Computed values

We ran rev-vdW-DF2 on the band of the symmetric Mo-O stretch of O bonded to La and Mo (one mode per cell) at the reacting site after the step MoO2Cl2 → MoO2Cl* + Cl* on bare hexagonal La$_{2}$O$_{3}$(0001) (cell area 1.2 nm²) (remark: such values missed their lab check in r2SCAN+rVV10; the product may have lower forms) and found that its vibrational frequency in the harmonic approximation is 849 cm^-1.

We ran HSE06+rVV10 on r2SCAN+rVV10 geometries on one Nb atom on a perfect, vacancy-free 1T-PtS$_{2}$ ML sheet (freestanding) (remark: the same calculation in r2SCAN+rVV10 missed its lab check; at its deepest site the atom has taken the place of one Pt, which it pushed off) and found that its binding energy at the most stable site, relative to the free atom (positive = bound) is 6.32 eV.

When BP (F-43m) with a substitutional silicon concentration of 2.7×10²¹ cm⁻³ (6.25% of the boron sublattice) (neutral dopants arranged periodically, fixed undoped r2SCAN cell, without spin-orbit interaction) is calculated with TASK on r2SCAN geometries (remark: the same calculation in HSE06 missed its lab check), the rigid-band electron optical effective mass of the undoped host at equal carrier density is 0.418 m_0 and the unscreened plasma energy of the undoped host in the rigid-band approximation at the same electron concentration is 2.97 eV.

When a C atom (in CH3Cl2Si; bonded to 3 H and Si) of reacted SiMeCl3 (split into CH3Cl2Si (on Hf and O) and Cl (on Hf)) on hydroxyl-covered monoclinic HfO$_{2}$($\bar{1}$11) with OH densities of 2.3 nm⁻² (terminal) and 2.3 nm⁻² (bridging) (coverage = 0.76/nm2) is calculated with HSE06 ΔSCF on r2SCAN+rVV10 geometries (remark: not checked against measurements; other products may be lower), the core-level C 1s binding-energy shift (relative to C bonded to 3 H and Si in gaseous SiMeCl3) is -1.36 eV.

When the B$_{Al}$-Be$_{Al}$ associate in aluminium nitride (AlN) (charge 0, spin 1/2, about C1 symmetry, nucleus: Al with 4 N at 1.86 to 1.96 Å, 1.96 Å from the atom with the most spin) is calculated with HSE (remark: the isotropic part lacks core polarization), the ²⁷Al Fermi contact coupling A$_{iso}$ is -23.8 MHz and the ²⁷Al dipolar hyperfine coupling b (A$_{∥}$ = a$_{iso}$ + 2b) is 1.02 MHz.

We ran rev-vdW-DF2 on the reaction (CH3)3CNH2* → CH3C(CH2)(CH3)NH2* + H* on Rh(111) precovered with 1.9 (EtCp) per nm² (1.57 nm² cell) (remark: this method missed its lab check on clean surfaces' barriers; any barrier to entering the layer is left out) and found that its transition-state energy referenced to the vapor-phase reactant is -0.31 eV.

We ran r²SCAN on an O atom (bonded to 1 In and 2 Ga at 1.84 to 2.16 Å) in amorphous InGaZnO4 (cooled at 3 K/ps) (defect-free, quenched sample 6) (remark: such values missed their lab check; a learned potential made the glass) and found that its ¹⁷O NMR quadrupolar coupling parameter C_Q is 5.87 MHz and its EFG asymmetry parameter η is 0.55.

When the reaction Al(CH3CH(CH2)CH3)2(iPr-amd)* → Al(CH3CH(CH2)CH3)(iPr-amd)* + CH3CH(CH2)CH3* on Al/Cu-terminated η2-CuAl(001) (axes b < c < a) (iPr-amd: N,N'-diisopropylacetamidinate) is calculated with harmonic transition-state theory on RPBE//rev-vdW-DF2, the log10 k$_{b}$ (s⁻¹ per site, unit coverages) at 300 °C is 1.3 and the log₁₀ of the surface reaction probability per collision from the gas phase at 300 °C is -21.7.

We ran LAK on r2SCAN geometries on a Zn atom (with a share of the trapped electrons; neighbours O at 2.01, 2.02, 2.10 and 2.45 Å; nearest metal Zn at 2.61 Å; 1.61 Å from the defect) at an O vacancy (charge 0; the missing O was bonded to 4 Zn; nearest metals Zn at 1.5 Å, Zn at 1.6 Å, Zn at 1.9 Å, Zn at 2.2 Å and Zn at 3.1 Å) in amorphous Ga-Zn-O with Ga:Zn = 1:2 (remark: such values missed their lab check; a learned potential made the glass) and found that its ⁶⁷Zn quadrupole coupling constant (C_Q) is 27.1 MHz and its EFG asymmetry parameter η is 0.21.

We ran r2SCAN-D4//ωB97X-D3(BJ) on the gas-phase ion-pair formation e⁻ + Co(CO)2(NO)(py) → Co(CO)(NO)(py)⁻ + CO⁺ + e⁻ (py: pyridine) (remark: not checked against measurements; the double hybrid and the other functionals disagree) and found that its thermodynamic threshold (T = 0 K) is 14.18 eV.

We ran G0W0@ωB97X-D3(BJ)//ωB97X-D3(BJ) on gaseous SnCl4(PH3) (name: tetrachloro(phosphine)tin) (remark: not checked against measurements) and found that its E$_{B}$ of occupied level 2 (numbered from the HOMO, degenerate levels grouped) is 11.4 eV, its E$_{B}$ of occupied level 3 (numbered from the HOMO, degenerate levels grouped) is 11.9 eV, its E$_{B}$ of occupied level 4 (numbered from the HOMO, degenerate levels grouped) is 12.3 eV, its E$_{B}$ of occupied level 5 (numbered from the HOMO, degenerate levels grouped) is 13.9 eV, its E$_{B}$ of occupied level 6 (numbered from the HOMO, degenerate levels grouped) is 14.1 eV and its E$_{B}$ of occupied level 7 (numbered from the HOMO, degenerate levels grouped) is 15.4 eV.

When the wet-etch step in which aqueous F⁻ breaks the W-O bond of the WO$_{3}$ cluster model WO$_{2}$(OH)-OWO$_{2}$OH (no extra explicit waters, [etchant] = 1 mol/L, route where the incoming group first coordinates the metal) is calculated with LC-ωPBE-D3(BJ)/SMD//B3LYP-D4 (remark: this method missed its lab check; the metal has fewer neighbors than in many solids, so may react far more easily than its film; the metal may hold too few waters; with so few waters the barrier may be far off; ωB97M-V's barriers on metals are below measured ones; forms with a further bridge, which can be much lower, were left out), the Gibbs free energy of activation ΔG‡ at 25 °C for the greatest climb from the reactants or any previously reached minimum is 31.5 kJ mol⁻¹ and the decadic logarithm of the Eyring–Polanyi rate per bond in s⁻¹ at 25 °C with etchant at 1 mol dm⁻³ is 7.3.

When an O atom (neighbours Ga at 1.85 Å (which has 4 O), Zn at 1.99 Å (4 O), In at 2.10 Å (5 O); 2.66 Å from the defect) at an O vacancy (charge 0; the missing O was bonded to 1 In, 1 Ga and 2 Zn; nearest metals Ga at 1.5 Å, Zn at 1.5 Å, Zn at 2.3 Å, In at 2.7 Å and Ga at 3.4 Å) in amorphous In-Ga-Zn oxide (In:Ga:Zn = 1:3:2) (1 eV broadening, energy scale calibrated to ZnO's measured peak) is calculated with r2SCAN with a full core hole (remark: such values missed their lab check; a learned potential made the glass), the O K-edge onset energy (σ = 0.25 Mb) is 532.09 eV, the absorption-weighted mean photon energy ⟨E⟩ at the O K edge from 528 to 548 eV is 538.53 eV, the O K-edge XAS peak position (1st of 3 peaks) is 533.8 eV, the E$_{peak}$ (O K-edge XAS, 2nd of 3 peaks) is 536.8 eV and the position of the 3rd of 3 oxygen K-edge X-ray absorption peaks is 538.4 eV.

When Mo on W's site next to interstitial H in 2H-WS2 [P63/mmc] (2H polytype, at the measured lattice, charge -1, Cs symmetry, local vibrational mode: the highest of 4, mainly a stretch of S-H) is calculated with r²SCAN (remark: rough, as the stretch pulls hard on its neighbours), the vibrational frequency in the harmonic approximation is 1708 cm^-1, the harmonic frequency with the defect's H replaced by D is 1221 cm^-1 and the harmonic vibrational wavenumber after ³²S → ³⁴S substitution of one S atom 1.45 Å from the H of the defect is 1707 cm^-1.

When Cl on O's site next to interstitial H in monoclinic ZrO2 [P21/c] (charge -1, spin 1/2, on the O site with 3 Zr at a mean 2.09 Å, about C1 symmetry, nucleus: Zr with 6 O at 2.12 to 2.30 Å and 1 Cl at 2.47 Å, with the most spin) is calculated with r2SCAN on HSE06 geometries (remark: hardly checked against measurements for such a metal; much of the isotropic part may be the PAW potential's error; the isotropic part is numerically unsure by about 3 MHz; the orbital term is left out, and may be large; the isotropic part lacks core polarization; in a test radical the isotropic part was over 25% off the all-electron value), the a$_{iso}$(⁹¹Zr) is 62.2 MHz.

We ran optB88-vdW//rev-vdW-DF2 on ScBr$_{3}$ on the Al-precovered (16.4 atoms nm⁻²), Al/Sc-terminated Al$_{3}$Sc(111) surface (surface cell area 1.16 nm²) (remark: the same calculation in rev-vdW-DF2 missed its lab check on clean surfaces; the surface itself rearranges) and found that its adsorption energy E$_{ads}$ (negative = bound) is -3.08 eV and its adsorption energy difference from the bare surface (positive if weaker) is 0.21 eV.

We ran HSE06 ΔSCF on r2SCAN+rVV10 geometries on a surface Al atom (bonded to 3 O, and to Se of the adsorbate; 0.3 Å above the adsorbate-free surface's top heavy atom) beside intact adsorbed H2Se on pristine α-Al$_{2}$O$_{3}$(0001) (coverage = 0.73/nm2) (remark: its lab check passed, but had no case like this; its calibration, in a metal, may not carry over; at best metastable, as a reacted form is lower) and found that its BE(Al 2p3/2) relative to E$_{vac}$ of the surface prior to adsorption (single-line experimental calibration) is 78.49 eV.

When the ligand-exchange pathway from PtF$_{6}$ + SiCl$_{4}$ to PtClF$_{5}$ + SiCl$_{3}$F in the gas phase is calculated with ωB97X-D3(BJ), the entropy of the transition state of step 2 in the 2-step triplet path relative to the isolated reactants at 298 K and 1 bar is -118.6 J/(mol K) and the zero-point contribution to the transition-state enthalpy relative to the separated reactants, triplet path, step 2 of 2 is -1.6 kJ mol⁻¹.

We ran HSE06 (partly with r2SCAN force constants) + T-matrix and Boltzmann transport on a Ta$_{In}$ center in indium mononitride (InN) (+2 charge state, 1 × 10²⁰ defects per cm³, excluding phonon scattering by free carriers) (remark: the same calculation in r2SCAN missed its lab check on dopants that give free carriers; the defect's scattering is probably a little low; from a small supercell, whose images affect the defect strongly) and found that its average phonon-defect scattering rate at 0.5 THz due to force-constant changes only is 0.0061 ns⁻¹, its average phonon-defect scattering rate at 1 THz due to force-constant changes only is 0.11 ns⁻¹, its average phonon-defect scattering rate at 1.5 THz due to force-constant changes only is 0.73 ns⁻¹, its average phonon-defect scattering rate at 2 THz due to force-constant changes only is 2.9 ns⁻¹, its average phonon-defect scattering rate at 3 THz due to force-constant changes only is 26 ns⁻¹ and its average phonon-defect scattering rate at 4 THz due to force-constant changes only is 46 ns⁻¹.

We ran LAK with a full core hole on r2SCAN geometries on an O atom (neighbours In at 2.11 Å (which has 5 O), In at 2.16 Å (5 O), In at 2.19 Å (6 O), In at 2.31 Å (6 O); 2.42 Å from the defect) at an O vacancy (charge 0; the missing O was bonded to 4 In; nearest metals In at 2.0 Å, In at 2.0 Å, In at 2.5 Å, In at 2.6 Å and In at 3.3 Å) in amorphous In-Zn-O with In:Zn = 2:1 (broadening width 1 eV, energies corrected to reproduce the experimental peak in ZnO) (remark: not checked against measurements; a learned potential made the glass; it may ionize in a larger cell; includes a lasting rearrangement of the glass) and found that its O K-edge XANES peak height (absolute cross section, peak 1 of 3) is 0.88 Mb, its cross section at the 2nd of 3 maxima in the O K-edge NEXAFS is 0.65 Mb and its O K-edge absorption cross section at the 3rd of 3 peaks is 0.79 Mb.

We ran transition-state theory on r2SCAN+rVV10 on the reaction Al-O + CH3OH → Al-OCH3 + H-O of one molecule with one Al-O bond in a-LaAlO$_{3}$ (at one 1.78 Å bond picked for a low transition state and for a low product, with the attacked Al bonded to 4 O, and the leaving O to 3 Al and 1 La at angles of 91°, 92° and 175° to the bond) (remark: not checked against measurements; a learned potential made the glass; other bonds change too; the search is unsure in glasses with a metal; the attacked bond doesn't fully break; no tunnelling or back reaction) and found that its lg k at 400 °C (rate constant k in s⁻¹, reactant molecule already beside the bond) is 10.6, its log10 per-bond rate (s⁻¹, equilibrated with 1 bar of gas, 400 °C) is -0.8, its lg k at 900 °C (rate constant k in s⁻¹, reactant molecule already beside the bond) is 11.7 and its log10 per-bond rate (s⁻¹, equilibrated with 1 bar of gas, 900 °C) is 0.9.

We ran RPBE//rev-vdW-DF2 on the reaction Ir(C2H4)2(acac)* → Ir(C2H4)2* + acac* on Ir(111) precovered with 5.6 CO per nm² (1.61 nm² cell, acac: acetylacetonate) (remark: DFT didn't follow the whole path; it binds differently on the clean surface) and found that its transition-state destabilisation relative to the clean surface, both energies referenced to the gas (positive = less stable) is 2.25 eV.

When the band of the skeletal bend at CH bonded to two C and Ru (mixed with the antisymmetric Ru-C stretch of CH bonded to two C and Ru; the lower in wavenumber of 2 such; 2 modes per cell) at the reacting site before the step O-Ru(C5H5)* + HCOOH → O-Ru(O2CH)* + CpH (earlier: RuCp2 binds at O-H and loses Cp as CpH) on α-cristobalite SiO2(101) with 4.9 single silanols per nm² (1.6 nm² cell) is calculated with r2SCAN+rVV10, the assigned motion's contribution to the vibrational band is 59 %.

We ran ωB97M-V//r2SCAN+rVV10 on the reaction Al* + 3 F* + CO(g) → Al vacancy + AlF3(CO)(g) at a top Al atom (originally bonded to 6 F) on 6-fold site of α-AlF$_{3}$(01$\bar{1}$2) (1.92 nm² surface cell) (remark: not checked against measurements) and found that its overall reaction energy per atom removed is 4.90 eV.